{"compound": "monoclinic Bi2Te2O7", "space_group": "C2/m, no. 12", "system": "[100] axis strained uniaxially by +1%", "method": "DSH", "calculated minimum vertical band gap [eV]": 5.023}
{"compound": "tetragonal magnesium selenide (MgSe)", "space_group": "P4_2/mnm, no. 136", "system": "ε_biax = +1.6% in the (100) plane", "method": "DFT (PBEsol)", "calculated minimum vertical band gap [eV]": 2.395, "experimental value": "unstrained MgSe (zinc blende, F-43m): band gap 4.05 eV (300 K)"}
{"compound": "CdZn5S4Se2", "space_group": "P3m1", "system": "+6.75% shear strain between [0001] and [11-20]", "method": "hybrid DFT (HSE06)", "calculated minimum vertical band gap [eV]": 2.405, "E_strained − E_unstrained [meV per atom]": 7.489, "τ_shear [GPa]": 1.615}
{"compound": "HgGa4Sb4Te", "space_group": "R3m", "method": "DFT (r2SCAN)", "remark": "doubtful: the gap is so narrow that the bands may be crossed or inverted", "calculated minimum vertical band gap [eV]": 0.129}